1. Ga4Cu3Ca in P4/mmm: DFT-r2SCAN intensity reflection coefficient at 450 nm 61 %, intensity reflection coefficient at 550 nm 73 %, intensity reflection coefficient at 633 nm 69 %, intensity reflection coefficient at 650 nm 71 %
2. GaInMgY in Pmmm: DFT-r2SCAN intensity reflection coefficient at 450 nm 66 %, intensity reflection coefficient at 550 nm 68 %, intensity reflection coefficient at 633 nm 67 %, intensity reflection coefficient at 650 nm 67 %
3. Pt2IrRh in R3m: DFT-r2SCAN intensity reflection coefficient at 450 nm 75 %, intensity reflection coefficient at 550 nm 78 %, intensity reflection coefficient at 633 nm 78 %, intensity reflection coefficient at 650 nm 79 %
4. GaPt6Zr in P4/mmm: DFT-r2SCAN intensity reflection coefficient at 450 nm 59 %, intensity reflection coefficient at 550 nm 56 %, intensity reflection coefficient at 633 nm 58 %, intensity reflection coefficient at 650 nm 59 %
5. Hf3As in C2/c: DFT-r2SCAN intensity reflection coefficient at 450 nm 48 %, intensity reflection coefficient at 550 nm 50 %, intensity reflection coefficient at 633 nm 52 %, intensity reflection coefficient at 650 nm 53 %
6. Mn2YBaO5 in P4/mmm: r2SCAN+U intensity reflection coefficient at 450 nm 13 %, intensity reflection coefficient at 550 nm 10 %, intensity reflection coefficient at 633 nm 7 %, intensity reflection coefficient at 650 nm 7 %
7. Pt3Ir in R-3m: DFT-r2SCAN intensity reflection coefficient at 450 nm 74 %, intensity reflection coefficient at 550 nm 77 %, intensity reflection coefficient at 633 nm 78 %, intensity reflection coefficient at 650 nm 78 %
8. Pt3BaSi in P4mm: DFT-r2SCAN intensity reflection coefficient at 450 nm 48 %, intensity reflection coefficient at 550 nm 51 %, intensity reflection coefficient at 633 nm 54 %, intensity reflection coefficient at 650 nm 54 %